DFT results

elementary step SiHCl3* → SiHCl2* + Cl* on CoSi(100) (Co/Si termination, CO precoverage 3.4 nm⁻²), 1.17 nm² cell by harmonic transition-state theory on rev-vdW-DF2 (remark: this method missed its lab check on clean surfaces' barriers; an adsorbed state may be short-lived; only an estimate, as no saddle converged) → log10 of the forward rate constant in s⁻¹ (200 °C) 9.3, log10 of the forward rate constant in s⁻¹ (300 °C) 9.9, log10 of the forward rate constant in s⁻¹ (400 °C) 10.3